1. TiCl$_4$ on clean GaN(10-10), adsorbed without dissociation, 1.01/nm²: ωB97M-V//r²SCAN+rVV10 (remark: not checked against measurements; partly dissociated, with a bond stretched by over 18%) E$_{ads}$ (negative for stable adsorption) -3.59 eV
2. gas-phase reaction Ba(NMe2)2 → BaH(NMe2) + MeN=CH2: PBE0-D3(BJ) (remark: not checked against measurements) molar enthalpy of reaction, Δ_rH_m, at 298 K 181.2 kJ/mol, ΔS of reaction at T = 298 K and p = 1 bar 169 J/(mol K)
3. Pt_Ti defect 1.3 Å beneath the Al-terminated (110) surface of Al$_3$Ti: r²SCAN+rVV10 on rescaled rev-vdW-DF2 geometries (remark: the same calculation in rev-vdW-DF2 missed its lab check on pure metals) ΔE$_{sub}$ (Pt from Pt(s), Ti to Ti(s)) -0.15 eV, solute segregation energy (zero at the corresponding site 4.0 Å deep, negative where this site is more stable) 0.14 eV
4. monoclinic HfO$_2$(-111) hydroxylated to 2.3 bridged and 2.3 terminal OH groups/nm², surface O atom (bonded to 2 Hf, and to Ru of the adsorbate; 0.7 Å below the adsorbate-free surface's top heavy atom) beside the adsorbed product of the step O-H* + Ru(EtCp)2 → O-Ru(EtCp)* + EtCpH, coverage = 0.76/nm2: r²SCAN on r²SCAN+rVV10 geometries (remark: the product may have lower forms) ground-state QTAIM charge of O -1.21 e, Bader atomic charge q(O) in the core-hole final state, hole charge counted -0.76 e